DFT results

compound  symmetry  case  functional  shortest Pb–Ge separation, defect charge 0 [Å]  off-center displacement of Pb (charge state 0) [Å]
zinc-blende GeSi  F-43m  Pb on Si's site  HSE06  2.59  0.05